Simulation summary

Q: What does HSE06 hybrid DFT give for BaC2 in R-3m (no spin)?
A: The calculated least direct gap is 4.62 eV and the density is 3.76 g/cm³.
In experiments on BaC2 (tetragonal, I4/mmm), the density is 3.895 g/cm³ (X-ray).

Q: What does HSE06 hybrid DFT give for F4 Li1 Tl1 in I4₁/a?
A: The calculated least direct gap is 4.94 eV.

Task: estimate the HSE06 hybrid DFT result for Li3SbS3 in R3c.
Answer: calculated least direct gap 3.39 eV

Q: What does HSE06 hybrid DFT give for Ag6 O7 V2 in R-3?
A: The calculated least direct gap is 1.78 eV.